DFT results

Calculations on CdHg3MgSe5 (R3m) with HISS yield a theoretical energy band gap of 0.86 eV.
Calculations on CdMgSe4Zn2 (I-42m) with HSE06 hybrid DFT yield a theoretical energy band gap of 2.35 eV.